Computed values

[r2SCAN+rVV10] α-cristobalite SiO2(101) with 4.9 single silanols per nm², loss peak (mostly the O-H stretch of weakly hydrogen-bonded OH bonded to Si; the 2nd highest in wavenumber of 3 such) in the infrared difference spectrum (after less before, reacting groups only, field normal to the surface, 20 cm-1 line width) of the step O-MoOCl3* + NH3 → O-MoOCl2(NH2)* + HCl (earlier: MoOCl4 binds at O-H and loses Cl as HCl), 1.6 nm² cell (remark: not checked against measurements; the product may have lower forms): IR band strength lost per cell, taken as that of one line with the same peak amplitude = 13 km/mol
[r2SCAN+rVV10] hydroxylated monoclinic HfO₂(1̄11) with terminal and bridging OH densities of 2.3 and 2.3 nm⁻² respectively, loss peak (mostly the O-H stretch of OH bonded to Hf) in the infrared difference spectrum (after less before, reacting groups only, field normal to the surface, 20 cm-1 line width) of the step O-H* + RuCp2 → O-Ru(C5H5)* + CpH, A_cell = 1.3 nm² (remark: not checked against measurements; the product may have lower forms): IR band strength lost per cell, taken as that of one line with the same peak amplitude = 9.8 km/mol
[r2SCAN+rVV10] NH₂/H-terminated Si(100)-(2×1) (one of each per dimer, all NH₂ on the same side of the dimer row), loss peak (mostly the symmetric N-H stretch of NH2 bonded to Si) in the infrared difference spectrum (after less before, reacting groups only, field normal to the surface, 20 cm-1 line width) of the step N-H* + Hf(NEtMe)4 → N-Hf(NEtMe)3* + HNEtMe, A_cell = 1.2 nm² (remark: not checked against measurements; the product may have lower forms): IR band strength lost per cell, taken as that of one line with the same peak amplitude = 6.9 km/mol
[r2SCAN+rVV10] bare Ru(0001), loss peak (mostly the antisymmetric C-H stretch of CH3 bonded to Si) in the infrared difference spectrum (after less before, reacting groups only, field normal to the surface, 20 cm-1 line width) of the step Cl* + SiMe3* → SiMe3Cl (earlier: SiMe3Cl dissociates at its bond to Cl), 1.0 nm² cell (remark: not checked against measurements; the product may have lower forms): IR band strength lost per cell, taken as that of one line with the same peak amplitude = 3.1 km/mol
[r2SCAN+rVV10] amorphous InGaZnO₄ slab bearing 6.9 OH per square nanometer of surface, loss peak (mostly the O-H stretch of hydrogen-bonded OH bonded to Ga and In) in the infrared difference spectrum (after less before, reacting groups only, field normal to the surface, 20 cm-1 line width) of the step O-AlCl2* + H2O → O-AlCl(OH)* + HCl (earlier: AlCl3 monomer binds at O-H and loses Cl as HCl), A_cell = 1.2 nm² (remark: not checked against measurements; one small patch, and a learned potential made the glass; noisy force constants; the product may have lower forms): IR band strength lost per cell, taken as that of one line with the same peak amplitude = 15 km/mol
[r2SCAN+rVV10] bare Mo(110), loss peak (mostly the symmetric C-H stretch of CH3 bonded to Si) in the infrared difference spectrum (after less before, reacting groups only, field normal to the surface, 20 cm-1 line width) of the step F* + SiMe3* → SiMe3F (earlier: SiMe3F dissociates at its bond to F), 1.1 nm² cell (remark: not checked against measurements; the product may have lower forms): IR band strength lost per cell, taken as that of one line with the same peak amplitude = 8.6 km/mol
[r2SCAN+rVV10] hydroxylated α-Al₂O₃(0001) (15.3 bridging OH/nm²), loss peak (mostly the O-H stretch of weakly hydrogen-bonded OH bonded to two Al) in the infrared difference spectrum (after less before, reacting groups only, field normal to the surface, 20 cm-1 line width) of the step O-SiMe3* + AlMe3 → O-AlMe2* + SiMe4 (earlier: SiMe3(NMe2) binds at O-H and loses NMe2 as HNMe2), A_cell = 1.4 nm² (remark: not checked against measurements; the product may have lower forms): IR band strength lost per cell, taken as that of one line with the same peak amplitude = 57 km/mol
[r2SCAN+rVV10] hydroxylated hexagonal La₂O₃(0001) surface with 10.0 OH/nm², loss peak (mostly the O-H stretch of weakly hydrogen-bonded OH bonded to three La; the lower in wavenumber of 2 such) in the infrared difference spectrum (after less before, reacting groups only, field normal to the surface, 20 cm-1 line width) of the step O-H* + O-HfCl3* → (O)2HfCl2* + HCl (earlier: HfCl4 binds at O-H and loses Cl as HCl), A_cell = 1.2 nm² (remark: not checked against measurements; one of several forms of this termination; the product may have lower forms): IR band strength lost per cell, taken as that of one line with the same peak amplitude = 26 km/mol
[r2SCAN+rVV10] bare Ir(111), loss peak (mostly the C-H stretch of CH3 bonded to N; the 3rd highest in wavenumber of 3 such) in the infrared difference spectrum (after less before, reacting groups only, field normal to the surface, 20 cm-1 line width) of the step NMe2* + H* → HNMe2 (earlier: HNMe2 dissociates at a bond to H), 1.0 nm² cell (remark: not checked against measurements; the product may have lower forms): IR band strength lost per cell, taken as that of one line with the same peak amplitude = 4.2 km/mol